Computed values

We ran r²SCAN + SOC on CaNi5 (P6/mmm) and found that its MAE density is 0.86 MJ/m³, its MCA energy is 0.086 meV per magnetic atom, its magnetic anisotropy field HK is 5.9 T, its magnetic hardness parameter κ is 2.82 and its theoretical (BH)_max is 27 kJ/m³.
We ran r²SCAN on Bi2MnSc6 (P-62m) and found that its net magnetic moment μ is 0.14 μB per atom.
When Pt3RuCa2Si4 (P-4m2) is calculated with r²SCAN, the principal component of the electric field gradient at the ruthenium site is 1.33 ×10²¹ V/m².
We ran r²SCAN with HSE06 band edges on tetragonal scheelite NbLuO4 (remark: only lower bounds) and found that its EC − EF at the n-type dopability limit is 0.57 eV.
When FeCoAl2 (I4/mmm) is calculated with r²SCAN + SOC, the Fe orbital magnetic moment (spin quantization axis along c) is 0.038 μ_B, the Co orbital magnetic moment (spin quantization axis along c) is 0.025 μ_B and the mL(Fe) with spins along the a direction is 0.044 μ_B.
We ran r²SCAN on NpPmO4 (P4/mbm) (remark: 4f levels left out) and found that its formation energy with SOC is -3.608 eV per atom.
When N on O's site next to a vacancy of O in α-quartz SiO2 (P3221) is calculated with HSE (remark: N_O–v_O(+1) is lower with its parts further apart; N_O–v_O(0) is lower with its parts further apart), the metastable trap level Et − Ev (0/+) is 3.87 eV and the metastable trap depth Ec − Et (0/+) is 3.94 eV.
When Cu4KAsS4 (P2_1) (with r2SCAN cell and atomic positions) is calculated with G0W0@r²SCAN, the computed minimum direct energy gap is 2.27 eV.
We ran r²SCAN with HSE06 band edges on the H(i) defect in Bi2Ba2O7 (Imma) (chemical potential limit: equilibrium with host decomposition phases) and found that its midgap formation energy is -0.61 eV.
When AuSrGe (P-6m2) is calculated with r²SCAN, the principal component of the electric field gradient at the gold site is 37.5 ×10²¹ V/m² and the EFG asymmetry parameter η at the Au site is 0.00.
When p-type conduction in SnCdCu2Te2S2 (Fmm2) is calculated with HSE06 + SOC, the maximum power factor per unit relaxation time (PF/τ) for Seebeck magnitudes ≥ 100 μV/K at 300 K is 5.3 ×10¹⁰ W/(m K² s) and the maximum power factor per unit relaxation time (PF/τ) for Seebeck magnitudes ≥ 100 μV/K at 600 K is 33 ×10¹⁰ W/(m K² s).
When YSGG (Ga3Sc2Y3O12) (300 K) is calculated with r²SCAN, the frequency below which phonons contribute 50% of κL is 53 cm^-1 and the frequency below which phonons contribute 90% of κL is 135 cm^-1.
When Sn6Fe6Mg (P6/mmm) is calculated with r²SCAN + SOC, the MAE density is -1.12 MJ/m³ and the MCA energy is -0.26 meV per magnetic atom.
When NiFeSi (Pnma) is calculated with r²SCAN + SOC, the MAE density is 0.29 MJ/m³ and the MCA energy is 0.061 meV per magnetic atom.
We ran r²SCAN + SOC on CsGdW2O8 (P-3m1) and found that its MAE density is -0.16 MJ/m³ and its MCA energy is -0.26 meV per magnetic atom.
We ran r²SCAN on PdAu2In2 (R-3m) and found that its principal component of the electric field gradient at the gold site is 2.60 ×10²¹ V/m² and its EFG asymmetry parameter η at the Au site is 0.00.
We ran r²SCAN + SOC on Al2Rh4NiMg (P4/mmm) and found that its MCA energy is -0.14 meV per magnetic atom.
We ran r²SCAN+U shifted to the HSE06 gap on NiNaRb2F6 (I4/mmm) and found that its long-wavelength Δn is 0.076 and its Δn(589 nm) is 0.083.
We ran r²SCAN on the V(Hf)^{0} defect in C15b Ni5Hf (Hf-rich conditions) (remark: ends as Ni on Hf's site beside a vacancy of Ni) and found that its defect formation enthalpy ΔHf is 5.23 eV.
We ran r²SCAN on the Mössbauer hyperfine parameters of 197Au in AuAgY (P4/nmm) and found that its quadrupole splitting (QS) at the Au site is -1.61 mm/s, its principal component of the electric field gradient at the gold site is -15.2 ×10²¹ V/m² and its EFG asymmetry parameter η at the Au site is 0.00.
When NbNaS2 (P6_3/mmc) is calculated with HSE06 + SOC, the intrinsic Seebeck coefficient along the a axis at 600 K is 1 μV K⁻¹.
We ran r²SCAN with HSE06 band edges on Ti on Mg's site in geikielite (MgTiO3) (R-3) (in the growth that favours it most) (remark: further charges may be stable) and found that its defect formation energy of the 0 charge state for EF at the valence band edge is 0.39 eV.
We ran r²SCAN+rVV10 on PuCePBr2 (P3m1) and found that its interband part of Im ε(ω) at a photon energy of 0.5 eV is 13, its interband part of Im ε(ω) at a photon energy of 0.75 eV is 19, its interband part of Im ε(ω) at a photon energy of 1 eV is 11, its interband part of Im ε(ω) at a photon energy of 1.25 eV is 4.5, its interband part of Im ε(ω) at a photon energy of 1.5 eV is 4.0 and its interband part of Im ε(ω) at a photon energy of 2 eV is 2.3.
We ran r²SCAN with HSE06 band edges on the Cl(O) defect in NbBiO4 (P-1) (2i site at (0.49, 0.1, 0.32), under the growth conditions most favorable for the defect) (remark: further charges may be stable) and found that its defect formation energy of the +1 charge state for EF at the valence band edge is -0.88 eV.